{"compound": "amorphous TiO2 surface with an OH density of 4.1 nm⁻²", "system": "reaction Ru(dmbd)(CO)3 → Ru(dmbd)(CO)2* + CO (Ru(dmbd)(CO)3 = tricarbonyl(2,3-dimethylbutadiene)ruthenium), surface cell area 1.46 nm², p = 10 Pa", "method": "transition-state theory on HSE06-D3(BJ)//r²SCAN+rVV10", "remark": "r2SCAN+rVV10 missed its lab check on sticking probabilities; one patch of a glass that a learned potential made; with estimated vibrations", "log10 of the site-normalised net rate (s⁻¹) at 150 °C, parallel reactions not considered": -9.8, "log10 of the site-normalised net rate (s⁻¹) at 250 °C, parallel reactions not considered": -8.2, "log10 of the site-normalised net rate (s⁻¹) at 350 °C, parallel reactions not considered": -7.0, "log10 of the site-normalised net rate (s⁻¹) at 450 °C, parallel reactions not considered": -6.2}
{"compound": "amorphous Si3N4 with 4.3 NH2 and 4.3 NH per nm²", "system": "reaction Mo(CO)6 → MoC6O6(NH2)* (in which the surface's Si-N bond parts, with what it took from the surface in brackets) at a full inhibitor layer of benzenethiol (bound by PhSH + NH2* → C6H5S* + NH3; 3.4 per nm²), less one molecule per cell,, 1.16 nm² cell, gas at 10 Pa", "method": "transition-state theory on rev-vdW-DF2//r²SCAN+rVV10", "remark": "not checked against measurements; its edge-sharing tetrahedra may be unusually reactive; one patch of a glass that a learned potential made; the product can fall back, so it assumes a further step that takes 1 s; the slab has a lower form; with estimated vibrations", "log10 of the site-normalised net rate (s⁻¹) at 150 °C, parallel reactions not considered": -15.2, "log10 of the site-normalised net rate (s⁻¹) at 250 °C, parallel reactions not considered": -12.5, "log10 of the site-normalised net rate (s⁻¹) at 350 °C, parallel reactions not considered": -12.2}
{"compound": "pristine Mo(110)", "system": "reaction [C6H17N2Si]* + MoCp2H2 → H* + [C6H17N2Si]MoH(C5H5)2* (MoCp2H2 = bis(cyclopentadienyl)dihydridomolybdenum) at a full inhibitor layer of bis(dimethylamino)dimethylsilane (bound by SiMe2(NMe2)2 → SiC6H17N2* + ½ H2; 2.0 per nm²), surface cell area 1.54 nm², p = 10 Pa", "method": "transition-state theory on rev-vdW-DF2//r²SCAN+rVV10", "remark": "not checked against measurements; a structure isn't fully relaxed; from a constrained structure, not a true saddle; other bonds change too; the final products' energy is unknown; with estimated vibrations", "log10 of the site-normalised net rate (s⁻¹) at 150 °C, parallel reactions not considered": -30.3, "log10 of the site-normalised net rate (s⁻¹) at 250 °C, parallel reactions not considered": -24.8, "log10 of the site-normalised net rate (s⁻¹) at 350 °C, parallel reactions not considered": -21.0}
{"compound": "pristine TiN(100)", "system": "reaction Mo(cht)(CO)3 → Mo(cht)(CO)2* + CO* (Mo(cht)(CO)3 = tricarbonyl(cycloheptatriene)molybdenum) at a full inhibitor layer of butanethiol (bound by BuSH → C4H9S* + ½ H2; 5.6 per nm²), surface cell area 1.78 nm², p = 10 Pa", "method": "transition-state theory on optB88-vdW//r²SCAN+rVV10", "remark": "not checked against measurements; from a constrained structure, not a true saddle; its electronic state is in doubt; the final products' energy is unknown; the reference layer relaxed to a lower form; with estimated vibrations", "log10 of the site-normalised net rate (s⁻¹) at 150 °C, parallel reactions not considered": -79.8, "log10 of the site-normalised net rate (s⁻¹) at 250 °C, parallel reactions not considered": -65.2, "log10 of the site-normalised net rate (s⁻¹) at 350 °C, parallel reactions not considered": -55.2}